* H2 on Al/Rh-terminated RhAl(110): r²SCAN+rVV10//rev-vdW-DF2 (remark: the same calculation in rev-vdW-DF2 missed its lab check on binding energies) G_ads (harmonic), 10 Pa, 200 °C 0.24 eV, G_ads (harmonic), 10 Pa, 300 °C 0.44 eV, G_ads (harmonic), 10 Pa, 400 °C 0.63 eV
* amorphous silicon oxycarbide with 9% C and no H (modelled as Si42C10O64), reaction Si-O + HCl → Si-Cl + H-O of one molecule with one Si-O bond, lowest found in a search over such bonds: rev-vdW-DF2 on r²SCAN+rVV10 geometries (remark: the same calculation in r2SCAN+rVV10 missed its lab check on reaction energies; the glass is a bond-switching model) overall reaction energy from the free gas molecule and guest-free glass to the product (negative if downhill) -0.71 eV
* Pd (Fm-3m), diffusion of interstitial S, under 1 bar each of H2S and H2, as if the solution stayed dilute and no compound formed: PBEsol + harmonic transition-state theory on rescaled r²SCAN geometries and vibrations (remark: not checked against measurements; run without spin, though r2SCAN would give the crystal moments) log₁₀ of the permeability Φ (atoms m⁻¹ s⁻¹) at 100 °C -2.5, log₁₀ of the permeability Φ (atoms m⁻¹ s⁻¹) at 400 °C 7.4, log₁₀ of the permeability Φ (atoms m⁻¹ s⁻¹) at 800 °C 12.1
* BCl2(ads) → BCl(ads) + Cl(ads) on the Ir(111) surface: harmonic transition-state theory on rev-vdW-DF2 (remark: this method missed its lab check on barriers) log10 kf(200 °C) in s⁻¹ 11.9, log10 kf(300 °C) in s⁻¹ 12.1, log10 kf(400 °C) in s⁻¹ 12.2, log10 of the reverse rate coefficient in s⁻¹ per surface site at 300 °C, for unit coverages of the reacting species 5.6
* Ba-doped SrTiO3 perovskite (1 Ba replacing Sr per 4 f.u.), (001) film at +1% biaxial strain, space group Pmm2, pseudocubic axes a ≤ b: r²SCAN+rVV10 (remark: not checked against measurements; for one orientation of the dopants; omits the quantum motion that keeps real SrTiO3 non-polar; includes local shifts around the defects) average polar displacement of Ti along a 0.098 angstrom, mean polar off-centring of titanium along the b axis 0.098 angstrom, average polar shift of Ti in the c direction 0.000 angstrom
* amorphous HfO2 with 6.7 OH per nm², HfCl4 adsorbed on a full inhibitor layer of trimethoxy(propyl)silane (bound by Si(nPr)(OMe)3 + H* → SiC5H13O2* + CH4O; 2.5 per nm²), less one molecule per cell,, 1.19 nm² cell, gas at 10 Pa: transition-state theory on r²SCAN+rVV10 (remark: not checked against measurements; one patch of a glass that a learned potential made; with estimated vibrations) log10 of the fractional coverage of physisorbed or chemisorbed intact molecules in equilibrium with the gas at 250 °C, not counting reactions 0.0
* NiBr2 (R-3m): RPBE//rev-vdW-DF2 (remark: not checked against measurements; open d shells are described poorly without a U) Gibbs free energy of formation at 200 °C from solid Ni and Br2 gas at 1 bar (harmonic approximation) -0.108 eV/atom, Gibbs free energy of formation at 300 °C from solid Ni and Br2 gas at 1 bar (harmonic approximation) -0.056 eV/atom, Gibbs free energy of formation at 400 °C from solid Ni and Br2 gas at 1 bar (harmonic approximation) -0.005 eV/atom
* rock-salt ZrAs, r2SCAN structure: PBEsol (remark: the lattice has imaginary phonons at 295 K in one or more functionals) specific Sharvin conductance, (001) plane 0.635 ×10¹⁵ S/m², specific Sharvin conductance, (110) plane 0.727 ×10¹⁵ S/m², specific Sharvin conductance, (111) plane 0.773 ×10¹⁵ S/m²
* rock-salt LuTe (Fm-3m), r2SCAN structure: LAK + Boltzmann transport with a constant mean free path (remark: the same calculation in r2SCAN missed its lab check; without dispersion, so weakly bound layers or chains may lie too far apart; the lattice has imaginary phonons at 295 K in one or more functionals) ordinary low-field Hall coefficient RH at 295 K (negative for electrons) -2.70 ×10⁻¹⁰ m³/C
* the reaction NH2* + O* → NH* + OH* on Mo(110): harmonic transition-state theory on optB88-vdW//rev-vdW-DF2 (remark: the same calculation in rev-vdW-DF2 missed its lab check on barriers) log10 k_fwd (s⁻¹ per site, unit coverages) at 200 °C 2.9, log10 k_fwd (s⁻¹ per site, unit coverages) at 300 °C 4.7, log10 k_fwd (s⁻¹ per site, unit coverages) at 400 °C 5.9, log10 of the reverse rate coefficient in s⁻¹ per surface site at 300 °C, for unit coverages of the reacting species 6.3
* Hf-substituted Al0.75Sc0.25N in the zinc blende structure, 12.5% of cation sites, charge-balanced by empty cation sites (4.17% of cation sites), stress-free, one quasi-random Al28Sc12Hf6N48 cell: r2SCAN (remark: not checked against measurements) E − Ewz 154.4 meV per formula unit
* Ta(N(CH3)2)(NH) adsorbed on N-terminated ε-TaN(10-11): r²SCAN+rVV10//rev-vdW-DF2 (remark: the same calculation in rev-vdW-DF2 missed its lab check) formation energy referenced to solid Ta and gas-phase CH4, NH3 and H2 -0.61 eV
* amorphous multicomponent oxide with In, Ga and Zn cations in a mole ratio of 1:1:2, nearest metal to an H on metal at an O vacancy holding two H (charge 0): HSE06 on r²SCAN geometries (remark: such values missed their lab check, which had only other elements; a learned potential made the glass; some sites include a lasting rearrangement of the glass) site-averaged magnitude of C_Q for ¹¹⁵In (5 sites with In in that position) 336 MHz, min. absolute ¹¹⁵In QCC (C_Q, 5 In sites) 202 MHz, ¹¹⁵In C_Q magnitude (max. of 5 In sites) 469 MHz, standard deviation (1σ) of the magnitude of the ¹¹⁵In quadrupolar coupling constant C_Q over 5 In sites 98 MHz
* H_O in a-InGaO (In:Ga = 3:1), mean over 6 sites with 3 In + 1 Ga around the site: HSE06 (remark: a learned potential made the glass; not checked against measurements; the RPA puts such levels lower in energy; leaves out sites that trap nothing; some of its traps are shallow in r2SCAN, and may ionise in a larger cell) (+1/-1) thermodynamic transition level below the conduction band edge -0.85 eV, E_CBM − ε(+1/-1), with any energy-lowering hop made in each charge state -1.23 eV
* polar orthorhombic HfO2 (space group Pca2_1) with 6.25% of the cations replaced by Mg and 12.5% by Ta, stress-free, one quasi-random Hf26Ta4Mg2O64 cell: PBEsol (remark: not checked against measurements) isotropic aggregate bulk modulus, (KV + KR)/2 204 GPa, modulus of rigidity (Hill average) 106 GPa
* gas-phase dissociative electron attachment e⁻ + GaCl2(OiPr) → GaCl2 + OiPr⁻: ωB97M-V//ωB97X-D3(BJ) (remark: not checked against measurements) thermodynamic energy threshold E_thr at 0 K 1.97 eV